First-principles data

monoclinic Cu2HfSe5Sr2 (C2/m) was studied in DFT (PBEsol), where its volume equals 22.5 Å³/atom.

orthorhombic P3SSc4 (Cmmm) ((100) plane strained biaxially by -0.8%) was studied in r2SCAN+D3(BJ)-ATM, where its volume equals 18.1 Å³/atom.

trigonal Ge2SiSn3 (P3m1) ((0001) plane strained biaxially by +1.5%) was studied in GFN1-xTB (tight binding), where its volume equals 28.8 Å³/atom.

Within AM05, tetragonal F2OTi (P4/mmm) is found to have a volume of 14.0 Å³/atom.

Within DFT (r2SCAN), trigonal NaO9Rb2Ta3 (P-3m1) is found to have a volume of 12.9 Å³/atom.

rhombohedral Co3Ni2Pd2 (R3m) was studied in EAM (force field), where its volume equals 12.4 Å³/atom.

Within MACE-MPA-0 (machine-learned potential), trigonal GeHf3Sn2 (P3m1) is found to have a volume of 28.0 Å³/atom.

argyrodite-type ClLi6PS5 was studied in hybrid DFT (HSE06), where its volume equals 20.4 Å³/atom.